Simulation summary

Within r²SCAN+rVV10, AlKNa2P2 [Ibam, #72] is found to have a phosphorus electric field gradient (Vzz) of -2.90 ×10²¹ V/m² and a η of the EFG at P of 0.20.
Within r²SCAN+rVV10, GeInSe3Tl [P21/m, #11] is found to have a germanium electric field gradient (Vzz) of -7.48 ×10²¹ V/m², a η of the EFG at Ge of 0.09, a magnitude of the Ge quadrupole coupling constant of 35.5 MHz and a position of the highest-frequency peak in the germanium NQR spectrum of 5.91 MHz.
Within DFT (r2SCAN), Mg3CuIn [C2/m] is found to have a copper electric field gradient (Vzz) of 1.38 ×10²¹ V/m², a η of the EFG at Cu of 0.89, a magnitude of the Cu quadrupole coupling constant of 7.32 MHz, a position of the highest-frequency peak in the copper NQR spectrum of 4.11 MHz, an indium electric field gradient (Vzz) of -2.70 ×10²¹ V/m² and a η of the EFG at In of 0.57.
Within DFT (r2SCAN), CaIr4Si3 [P4/mmm, #123] is found to have a calcium electric field gradient (Vzz) of -2.86 ×10²¹ V/m², a η of the EFG at Ca of 0.00, a magnitude of the Ca quadrupole coupling constant of 2.82 MHz and a position of the highest-frequency peak in the calcium NQR spectrum of 0.604 MHz.
Within DFT (r2SCAN), Fe9HfNb2 [R-3m, #166] is found to have a hafnium electric field gradient (Vzz) of 17.2 ×10²¹ V/m², a η of the EFG at Hf of 0.00, a magnitude of the Hf quadrupole coupling constant of 1398 MHz, a position of the highest-frequency peak in the hafnium NQR spectrum of 300 MHz, a niobium electric field gradient (Vzz) of 2.12 ×10²¹ V/m² and a η of the EFG at Nb of 0.00.
CsNiPu2Se4 [Cmcm, #63] was studied in r²SCAN+rVV10, where its cesium electric field gradient (Vzz) equals 4.47 ×10²¹ V/m², its η of the EFG at Cs equals 0.91, its magnitude of the Cs quadrupole coupling constant equals 0.371 MHz, its position of the highest-frequency peak in the cesium NQR spectrum equals 0.072 MHz, its nickel electric field gradient (Vzz) equals 8.79 ×10²¹ V/m² and its η of the EFG at Ni equals 0.89.
Within DFT (r2SCAN), La3MnPd12 [P4/mmm, #123] is found to have a manganese electric field gradient (Vzz) of -0.07 ×10²¹ V/m², a η of the EFG at Mn of 0.22, a magnitude of the Mn quadrupole coupling constant of 0.522 MHz and a position of the highest-frequency peak in the manganese NQR spectrum of 0.155 MHz.
Within DFT (r2SCAN), In3TiZr4 [I4/mmm, #139] is found to have a zirconium electric field gradient (Vzz) of -2.78 ×10²¹ V/m², a η of the EFG at Zr of 0.56, a magnitude of the Zr quadrupole coupling constant of 11.8 MHz, a position of the highest-frequency peak in the zirconium NQR spectrum of 3.36 MHz, a titanium electric field gradient (Vzz) of -5.51 ×10²¹ V/m² and a η of the EFG at Ti of 0.13.